Computed values

crystal; space group; functional; result
VCr3Al2; P4mm; DFT (r2SCAN); "resistivity × MFP, worst axis 78.9 ×10⁻¹⁶ Ω m²; spin polarization of the current -5 %"
TaNb3Mo; Cm, #8; DFT (r2SCAN); "shortest Nb–Mo distance 2.76 Å; shortest Ta–Mo distance 2.77 Å; first-neighbor distance r(Nb–Nb) 2.79 Å"